According to DD-PBE0 on HSE06 geometries, nickel at the indium position in cubic indium oxide (charge 0, spin 1/2, on the In site with 6 O at a mean 2.18 Å, about Ci symmetry, nucleus: In with 6 O at 2.14 to 2.27 Å, 3.3 Å from the atom with the most spin, mean of 2 alike) (remark: the isotropic part lacks core polarization) has a ¹¹⁵In isotropic hyperfine constant of -14.9 MHz and a ¹¹⁵In dipolar hyperfine coupling T (A∥ = A_iso + 2T) of 0.59 MHz.
According to DD-PBE0 on HSE06 geometries, fluorine at the oxygen position adjacent to fluorine at an interstitial site in IGZO [P2/m] (Ga and Zn ordered in rows, charge +1, spin 1/2, on the O site with 2 Ga and 2 Zn at a mean 1.99 Å, about C1 symmetry, nucleus: In with 6 O at 2.16 to 2.23 Å, 5.15 Å from the atom with the most spin) (remark: the isotropic part lacks core polarization) has a ¹¹⁵In isotropic hyperfine constant of -8.68 MHz and a ¹¹⁵In dipolar hyperfine coupling T (A∥ = A_iso + 2T) of -0.19 MHz.